First-principles data

Compound  System  Method  Remark  Quadrupole coupling C_Q of ¹⁷O [MHz]
amorphous InGaZnO4 of low density (5.24 g/cm³)  O atom (bonded to 2 In and 1 Ga at 1.83 to 2.13 Å) (the higher in coupling of 2 such), defect-free, quenched sample 1  LAK on r²SCAN geometries  such values missed their lab check; a learned potential made the glass  4.15